With PBE0, we obtain for orthorhombic GeSc2Te4 [Cmme] (remark: doubtful: it includes the strain energy of another functional's geometry) an energy relative to the I-4m2 order of 12.09 meV/atom.
With r2SCAN, we obtain for Hg3SeTe2 [C2221] an energy relative to the I-4m2 order of -2.770 meV/atom.
With PBEsol, we obtain for orthorhombic In3P2Sb [C222_1] an energy relative to the I-4m2 order of -10.34 meV/atom.
Calculations on orthorhombic Ga2InN3 [C222_1] with LAK (remark: doubtful: it includes the strain energy of another functional's geometry) yield an energy relative to the I-4m2 order of -9.370 meV/atom.
With revTPSS, we obtain for orthorhombic Al3As2Sb [C222] (remark: doubtful: it includes the strain energy of another functional's geometry) an energy relative to the I-4m2 order of -0.622 meV/atom.
Calculations on orthorhombic AlIn2Sb3 [C222] with PET-OMat-S (machine-learned potential) yield an energy relative to the I-4m2 order of -1.687 meV/atom.
Calculations on orthorhombic Ga3PSb2 [C222_1] with PBE yield an energy relative to the I-4m2 order of -23.96 meV/atom.
Calculations on orthorhombic Bi2SnTe4 [Fmmm] with GFN1-xTB (tight binding) yield an energy relative to the I-4m2 order of 16.18 meV/atom.
Calculations on orthorhombic AlGa2As3 [C222_1] with r2SCAN+D3(BJ) (remark: doubtful: it includes the strain energy of another functional's geometry) yield an energy relative to the I-4m2 order of 0.535 meV/atom.
With PBE+D3(BJ), we obtain for SrAl3Ga [Cmme] (remark: doubtful: it includes the strain energy of another functional's geometry) an energy relative to the I-4m2 order of -3.149 meV/atom.